Simulation summary

Q: What does HSE06 hybrid DFT give for an O vacancy with 2 N in place of 2 O beside it near the interface of amorphous HfO2 on amorphous In2O3 (2.0 Å into the amorphous HfO2 from interface 1) (remark: one site in one model; a nearby site is lower; a lower state of another sort isn't counted; includes a wider rearrangement of the stack; an unsure charge correction; this method missed its lab check)?
A: The ε(+4/+3) − E_VBM, a-In2O3 is 1.32 eV.